{"compound": "Fe3Co2Mn", "space_group": "P4/mmm", "method": "DFT-PBEsol", "remark": "doubtful", "spin polarization ratio near the Fermi energy [%]": 13.10}
{"compound": "TiSi2C2Sn", "space_group": "P3m1", "method": "rSCAN", "remark": "doubtful", "spin polarization ratio near the Fermi energy [%]": 61.24}
{"compound": "Ni3Co3FeMn", "space_group": "R-3m", "method": "DFT-PBEsol", "spin polarization ratio near the Fermi energy [%]": -21.00, "maximum site-projected spin moment [μ_B]": 2.779}
{"compound": "ReWS2Se2", "space_group": "P-6m2", "system": "at 6 GPa", "method": "PBE+D3(BJ)", "spin polarization ratio near the Fermi energy [%]": 8.15, "maximum site-projected spin moment [μ_B]": 0.331}
{"compound": "Ir3CeB2", "space_group": "P6/mmm", "system": "using the LuIr3B2 cell parameters", "method": "DFT-PBEsol", "spin polarization ratio near the Fermi energy [%]": 38.66, "maximum site-projected spin moment [μ_B]": 0.413}
{"compound": "Ba2FeMoSe6", "space_group": "I4/m", "method": "r2SCAN+rVV10", "spin polarization ratio near the Fermi energy [%]": 1.29, "maximum site-projected spin moment [μ_B]": 3.143}
{"compound": "RuBiO3", "space_group": "R3m", "method": "rSCAN", "remark": "doubtful", "spin polarization ratio near the Fermi energy [%]": -98.11}
{"compound": "L12 Co3Ti", "method": "DFT-PBE", "remark": "doubtful", "spin polarization ratio near the Fermi energy [%]": -64.84}
{"compound": "MoNbIr2O8", "space_group": "Pm", "method": "DFT (r2SCAN)", "spin polarization ratio near the Fermi energy [%]": 46.20}
{"compound": "V4HfS5Se5", "space_group": "P3m1", "system": "at 4 GPa", "method": "PBE+D3(BJ)", "remark": "doubtful", "spin polarization ratio near the Fermi energy [%]": 12.03}
{"compound": "MnPb2N2", "space_group": "I4/mmm", "method": "DFT-PBEsol", "remark": "doubtful", "spin polarization ratio near the Fermi energy [%]": 77.01}
{"compound": "Sr2TiRuO6", "space_group": "P4/mmm", "method": "DFT-PBE", "remark": "doubtful", "spin polarization ratio near the Fermi energy [%]": 20.78, "maximum site-projected spin moment [μ_B]": 0.345}
{"compound": "MnMg6LiO8", "space_group": "P4/mmm", "system": "biaxially strained by +2% in the (100) plane", "method": "DFT-PBE", "remark": "doubtful: the average over energy may be far from the value at the Fermi level itself, and can even change the other way", "spin polarization ratio near the Fermi energy [%]": 88.33}
{"compound": "AlCo", "space_group": "P213", "method": "DFT (r2SCAN)", "remark": "doubtful", "spin polarization ratio near the Fermi energy [%]": -33.70, "maximum site-projected spin moment [μ_B]": 0.765}
{"compound": "VTi2HfS8", "space_group": "P2/m", "method": "DFT-PBE", "spin polarization ratio near the Fermi energy [%]": 55.99, "maximum site-projected spin moment [μ_B]": 1.231}
{"compound": "Sn4Ni5Co3V4", "space_group": "P-43m", "method": "DFT-PBE", "spin polarization ratio near the Fermi energy [%]": 1.93, "maximum site-projected spin moment [μ_B]": 0.054}
{"compound": "HfCoLa2O6", "space_group": "P4/mmm", "method": "DFT-PBEsol", "remark": "doubtful", "spin polarization ratio near the Fermi energy [%]": -20.77, "maximum site-projected spin moment [μ_B]": 0.458}
{"compound": "Cr5Te8", "space_group": "C2/m", "method": "DFT (LDA)", "spin polarization ratio near the Fermi energy [%]": 15.06, "maximum site-projected spin moment [μ_B]": 2.607}
{"compound": "NbFePb2O6", "space_group": "P4/mmm", "system": "biaxially strained by +2.4% in the (001) plane", "method": "DFT-PBE", "remark": "not the ground state", "spin polarization ratio near the Fermi energy [%]": -39.37, "maximum site-projected spin moment [μ_B]": 3.488, "E(ε) − E(0) [meV atom⁻¹]": 11.50, "average in-plane normal stress (+ tensile, − compressive) [GPa]": 5.748, "measured": "unstrained PbFe0.5Nb0.5O3 (alloy, rhombohedral perovskite, R3): ordered moment = 2.55 μB (polycrystal, for Fe, 4.2 K, neutron diffraction)"}
{"compound": "HfNb2TiO8", "space_group": "Cmm2", "system": "+1.5% biaxial strain in the (010) plane", "method": "DFT-PBEsol", "remark": "doubtful", "spin polarization ratio near the Fermi energy [%]": 49.36}
{"compound": "Cr3Ti3C2N4", "space_group": "P3m1", "method": "revPBE", "spin polarization ratio near the Fermi energy [%]": 28.29}
{"compound": "VBiPb2O6", "space_group": "P4/mmm", "system": "at 3 GPa", "method": "DFT (r2SCAN)", "remark": "not the ground state", "spin polarization ratio near the Fermi energy [%]": 40.25, "maximum site-projected spin moment [μ_B]": 0.795}
{"compound": "Ti4TaN5", "space_group": "P-6m2", "method": "DFT-PBEsol", "spin polarization ratio near the Fermi energy [%]": 10.71}
{"compound": "ZnMn", "space_group": "Pm-3m", "method": "DFT-PBEsol", "remark": "doubtful", "spin polarization ratio near the Fermi energy [%]": -50.84}
{"compound": "Pb2TiBeSr", "space_group": "P4/nmm", "method": "MS2", "spin polarization ratio near the Fermi energy [%]": 11.64}
{"compound": "CuZnGe2O6", "space_group": "R3", "method": "DFT-PBE", "spin polarization ratio near the Fermi energy [%]": -99.95}
{"compound": "MnS2", "space_group": "Pa-3", "system": "using the MnSe2 cell parameters", "method": "DFT-PBEsol", "spin polarization ratio near the Fermi energy [%]": -18.55, "maximum site-projected spin moment [μ_B]": 2.859, "measured": "unstrained MnS2 (pyrite, Pa-3): ordered moment = 5 μB (for Mn)"}
{"compound": "VSi3", "space_group": "Pm-3n", "method": "PW91", "remark": "doubtful", "spin polarization ratio near the Fermi energy [%]": -58.76}
{"compound": "ordered Hf0.5Ti0.5Mo0.5W0.5O4", "space_group": "Pmmm", "system": "biaxially strained by +2% in the (100) plane", "method": "LAK", "remark": "doubtful: the cells may be in different spin or electronic states, so their differences needn't come from the stated change", "spin polarization ratio near the Fermi energy [%]": 35.22, "maximum site-projected spin moment [μ_B]": 1.955}
{"compound": "TaCrTe4", "space_group": "P-6m2", "method": "LDA (VWN)", "spin polarization ratio near the Fermi energy [%]": 26.40, "maximum site-projected spin moment [μ_B]": 2.139}
{"compound": "SnVSe4", "system": "two-dimensional (2D) nanosheet, +1% in-plane uniaxial strain perpendicular to the shortest lattice vector, other dimensions fixed", "method": "DFT-PBEsol", "remark": "doubtful", "spin polarization ratio near the Fermi energy [%]": 49.17, "maximum site-projected spin moment [μ_B]": 0.829}
{"compound": "VZrCa2O6", "space_group": "P4/mmm", "method": "DFT-PBEsol", "spin polarization ratio near the Fermi energy [%]": 80.42}